formula & system & functional & remark & result \\
\hline
Sb_6/Si(100)-p(2×2), clean, asymmetric dimers & most stable of the structures adsorbed flat & r²SCAN+rVV10 & - & closest Sb···Sb contact within the cluster 2.89 Å; distance to the nearest surface Si atom 2.60 Å; cluster net charge from Bader analysis -0.06 e; μ$_{spin}$(cluster), Hirshfeld 0.0 Bohr magnetons; cluster–support adhesion energy, E$_{adh}$ (gas-phase cluster fixed in the adsorbed geometry as reference, positive for binding) 12.19 eV \\
6-atom antimony cluster supported on hydroxylated α-Al$_2$O$_3$(0001) bearing 15.3 bridging OH per square nanometre & most stable of the structures adsorbed flat & r²SCAN+rVV10 & the flat form isn't level & closest Sb···Sb contact within the cluster 2.65 Å; distance to the nearest surface H atom 2.79 Å; cluster net charge from Bader analysis 0.06 e; μ$_{spin}$(cluster), Hirshfeld 0.0 Bohr magnetons; cluster–support adhesion energy, E$_{adh}$ (gas-phase cluster fixed in the adsorbed geometry as reference, positive for binding) 1.24 eV \\
Sb3 cluster on Pt(111) & most stable of the structures adsorbed flat & r²SCAN+rVV10 & the program warned about an electronic state & closest Sb···Sb contact within the cluster 3.63 Å; distance to the nearest surface Pt atom 2.53 Å; cluster net charge from Bader analysis 2.15 e; μ$_{spin}$(cluster), Hirshfeld 0.0 Bohr magnetons; cluster–support adhesion energy, E$_{adh}$ (gas-phase cluster fixed in the adsorbed geometry as reference, positive for binding) 12.70 eV \\
Sb_4 cluster supported on a MoSe$_2$ monolayer & most stable of the structures adsorbed flat & r²SCAN+rVV10 & - & closest Sb···Sb contact within the cluster 2.77 Å; distance to the nearest surface Se atom 3.62 Å; cluster net charge from Bader analysis 0.12 e; μ$_{spin}$(cluster), Hirshfeld 0.0 Bohr magnetons; cluster–support adhesion energy, E$_{adh}$ (gas-phase cluster fixed in the adsorbed geometry as reference, positive for binding) 0.73 eV \\